{"formula": "O at the (10-12)[1-210] symmetric tilt grain boundary in hcp Ru", "case": "most stable interstitial site, one solute atom per 0.69 nm²", "xc": "r2SCAN", "remark": "this method missed its lab check", "ΔE_seg from a bulk Ru interstitial site (negative = attractive) [eV]": -1.27}